[r²SCAN+D3(BJ)] Sn2PtS4Se2 in C2/m: heat of formation = -0.56 eV atom⁻¹
[DFT-LDA] MnFe3PdCo5 in Pmm2 (remark: doubtful: it includes the strain energy of another functional's geometry): heat of formation = 0.08 eV atom⁻¹
[hybrid DFT (HSE06)] CaHgAl4Ge2 in R-3m (remark: doubtful: it includes the strain energy of another functional's geometry): heat of formation = -0.21 eV atom⁻¹
[DFT-LDA] Nb2Ge in I4/mcm (remark: doubtful: it includes the strain energy of another functional's geometry): heat of formation = -0.41 eV atom⁻¹
[hybrid DFT (HSE06)] ordered Sn0.5Ge1.5Pb5 in R3m (remark: doubtful: it includes the strain energy of another functional's geometry): heat of formation = 0.26 eV atom⁻¹
[hybrid DFT (HSE06)] RhCo7 in P-6m2 (remark: doubtful: it includes the strain energy of another functional's geometry): heat of formation = -0.07 eV atom⁻¹
[DFT (r2SCAN)] SrNiH6 in R-3m: heat of formation = -0.32 eV atom⁻¹
[DFT (r2SCAN)] InCuPbS3 in Ama2: heat of formation = -0.56 eV atom⁻¹
[SevenNet-l3i5 (machine-learned potential)] BaLaCuS2Se in Cmcm: heat of formation = -1.70 eV atom⁻¹
[DFT (PBEsol)] MgAgZn2Te4 in Ama2: heat of formation = -0.35 eV atom⁻¹
[optB88-vdW] NbW2Te6 in Cm (remark: doubtful: it includes the strain energy of another functional's geometry): heat of formation = -0.10 eV atom⁻¹
[DFT (PBEsol)] Y2Pt in Pnma: heat of formation = -0.92 eV atom⁻¹
[SevenNet-l3i5 (machine-learned potential)] LaAuGa in P6_3/mmc: heat of formation = -0.79 eV atom⁻¹
[SevenNet-l3i5 (machine-learned potential)] Pt5Cd in Cmmm: heat of formation = -0.11 eV atom⁻¹
[PET-OMat-S (machine-learned potential)] ordered Sn0.5Si0.125Ge0.375 in R3m: heat of formation = 0.11 eV atom⁻¹
[DFT (r2SCAN)] CoPtPdCu in F-43m (remark: doubtful): heat of formation = -0.11 eV atom⁻¹
[DFT (r2SCAN)] BeAg2GeSe4 in Aem2: heat of formation = -0.33 eV atom⁻¹
[DFT (PBEsol)] AgCuMgSiSe4 in I-4: heat of formation = -0.50 eV atom⁻¹
[DFT (r2SCAN)] Sr2CaPBi in P4/mmm: heat of formation = -1.11 eV atom⁻¹
[DFT (PBEsol)] Mg2RuFeO6 in R3, R3 atomic arrangement with 23% mixed pairs (remark: doubtful): heat of formation = -1.74 eV atom⁻¹
[PET-OMat-S+D3(BJ) (machine-learned potential)] H5NCl2 in Imm2: heat of formation = -0.76 eV atom⁻¹
[DFT (PBEsol)] RhTi4Al5 in P4/mmm: heat of formation = -0.53 eV atom⁻¹
[DFT (r2SCAN)] MgCd2Te3 in C222, C222 atomic arrangement with 13% mixed pairs: heat of formation = -0.63 eV atom⁻¹
[DFT (PBEsol)] Co6PtGe4 in P3m1: heat of formation = -0.13 eV atom⁻¹